DFT results

1. reaction Ru(acac)3* + O* → Ru(CH3C(O)CHC(CH2)O)(acac)2* + OH* on Ru(0001) precovered with 5.0 O per nm², 1.59 nm² cell, acac: acetylacetonate: r2SCAN+rVV10//rev-vdW-DF2 (remark: the same calculation in rev-vdW-DF2 missed its lab check on clean surfaces' barriers) activation energy relative to the separately adsorbed reactants 1.37 eV
2. the reaction HBr* + O* → OH* + Br* on Mo(111): optB88-vdW//rev-vdW-DF2 (remark: the same calculation in rev-vdW-DF2 missed its lab check) activation energy relative to the separately adsorbed reactants 0.02 eV